Calculated properties

compound  space group  system  method  theoretical band-gap energy [eV]
Lu2Hf4O11  Cm  spin-paired calculation  r2SCANh  5.72
LiNiAsO4  Imma  -  r2SCAN+U  3.44
SrCoO2  Pnma  -  r2SCAN+U  2.76
lutetium borate  P212121  -  DFT-PBE  5.34
Tl2Zn3Se4  Ibam  -  DFT-HSE06  1.89
half-Heusler ZrRhSb  -  -  DFT-HSE06  1.54
SrCa2(O2)3  P63/mmc  -  DD-r2SCANH with spin-orbit coupling  7.03
La3LuO4Br4  P4mm  -  DFT-HSE06  5.47